DFT results

corundum-type V<sub>2</sub>O<sub>3</sub>, +1% equibiaxial strain in (11-20), other strain components zero / DFT-PBEsol (remark: doubtful) / E<sub>strain</sub>: 3.144 meV atom⁻¹ / ⟨σ<sub>∥</sub>⟩ (tension positive): 5.760 GPa
Nb<sub>3</sub>Si<sub>2</sub> in P4/mbm, #127, biaxial ε<sub>∥</sub> = -3%, (110) plane / PET-OMat-S (machine-learned potential) / E<sub>strain</sub>: 31.04 meV atom⁻¹ / ⟨σ<sub>∥</sub>⟩ (tension positive): -10.67 GPa
PdMn in P4/mmm, #123, biaxial ε<sub>∥</sub> = +2%, (001) plane / SevenNet-0 (machine-learned potential) (remark: not the ground state; doubtful: it relaxed to a cell whose proportions differ from the given one's by over 8%) / E<sub>strain</sub>: -0.014 meV atom⁻¹ / ⟨σ<sub>∥</sub>⟩ (tension positive): -0.029 GPa
CuAg<sub>2</sub>PO<sub>4</sub> in P1, #1, uniaxial ε_[001] = +1.6%, ε<sub>⊥</sub> = 0 / SevenNet-l3i5 (machine-learned potential) / E<sub>strain</sub>: 0.598 meV atom⁻¹ / uniaxial tensile stress (negative in compression): 0.827 GPa
ordered Ni<sub>3</sub>Si<sub>0.5</sub>Ge<sub>0.5</sub> in P4/mmm, #123, uniaxially strained by -1% along [100] / DFT-PBEsol / E<sub>strain</sub>: 0.855 meV atom⁻¹ / uniaxial tensile stress (negative in compression): -2.322 GPa
ordered Ba<sub>0.5</sub>Ca<sub>0.5</sub>TiO<sub>3</sub> in Pmm2, #25, biaxial ε<sub>∥</sub> = -1.2%, (100) plane / DFT-r2SCAN / E<sub>strain</sub>: 2.665 meV atom⁻¹ / ⟨σ<sub>∥</sub>⟩ (tension positive): -2.995 GPa
Ga<sub>6</sub>AsP<sub>5</sub> in C222, #21, uniaxially strained by +1.6% along [010] / DFT-r2SCAN / E<sub>strain</sub>: 1.646 meV atom⁻¹ / uniaxial tensile stress (negative in compression): 1.657 GPa
InCuAg<sub>2</sub>S<sub>4</sub> in I-42m, #121, biaxial ε<sub>∥</sub> = +0.8%, (001) plane / PET-OMat-S (machine-learned potential) / E<sub>strain</sub>: 0.358 meV atom⁻¹ / ⟨σ<sub>∥</sub>⟩ (tension positive): 0.320 GPa
PbSnSr<sub>8</sub>O<sub>12</sub> in R-3, #148, uniaxially strained by -2% along [11-20] / PET-MAD-S 1.6+D3(BJ) (machine-learned potential) / E<sub>strain</sub>: 2.081 meV atom⁻¹ / uniaxial tensile stress (negative in compression): -2.180 GPa
VNb<sub>15</sub> in Cmmm, #65, [001]–[100] shear strain: +6.75% / DFT-r2SCAN (remark: doubtful) / E<sub>strain</sub>: 4.872 meV atom⁻¹
Mo<sub>2</sub>CrNbC<sub>2</sub>N<sub>2</sub> in P-3m1, #164, uniaxially strained by +3% along [11-20] / PET-OMat-S (machine-learned potential) / E<sub>strain</sub>: 12.18 meV atom⁻¹ / uniaxial tensile stress (negative in compression): 12.72 GPa
In<sub>4</sub>N<sub>3</sub>P in Cm, #8, biaxial ε<sub>∥</sub> = +1.6%, (001) plane / DFT-r2SCAN / E<sub>strain</sub>: 4.736 meV atom⁻¹ / ⟨σ<sub>∥</sub>⟩ (tension positive): 2.800 GPa
Co<sub>4</sub>NbTi<sub>2</sub>Ge<sub>4</sub> in Immm, #71, biaxial ε<sub>∥</sub> = +1.5%, (010) plane / PET-OMAD-S (machine-learned potential) / E<sub>strain</sub>: 5.954 meV atom⁻¹ / ⟨σ<sub>∥</sub>⟩ (tension positive): 4.595 GPa
Al<sub>2</sub>Co<sub>4</sub>MoTa in P4/mmm, #123, biaxial ε<sub>∥</sub> = +0.75%, (001) plane / MACE-MPA-0 (machine-learned potential) / E<sub>strain</sub>: 0.250 meV atom⁻¹ / ⟨σ<sub>∥</sub>⟩ (tension positive): 0.440 GPa
InCdRbI<sub>4</sub>Br<sub>2</sub> in C2, #5, biaxial ε<sub>∥</sub> = -0.75%, (001) plane / DFT-PBEsol / E<sub>strain</sub>: 0.368 meV atom⁻¹ / ⟨σ<sub>∥</sub>⟩ (tension positive): -0.175 GPa
ordered Ba<sub>0.5</sub>Ca<sub>0.5</sub>Al<sub>2</sub>Se<sub>2</sub>Te<sub>2</sub> in C222, #21, uniaxially strained by -0.75% along [010] / PET-OMAD-S (machine-learned potential) / E<sub>strain</sub>: 0.214 meV atom⁻¹ / uniaxial tensile stress (negative in compression): -0.302 GPa